Calculated properties

transition state of the gas-phase ligand exchange MoO2I2 + Al(N(CH3)2)3 → MoO2(N(CH3)2)I + Al(N(CH3)2)2I, singlet pathway, elementary step 2 of 2 by ωB97X-D3(BJ) → distance between the Mo and I atoms whose bond is broken in the reaction 2.92 Å, Mo-I Mayer bond order (bond broken by the reaction) 0.70, distance between the Al and N atoms whose bond is broken in the reaction 1.94 Å, Al-N Mayer bond order (bond broken by the reaction) 0.57, Mo–N distance (bond formed in the reaction) 2.14 Å, Mayer bond order of the new Mo–N bond made by the reaction 0.59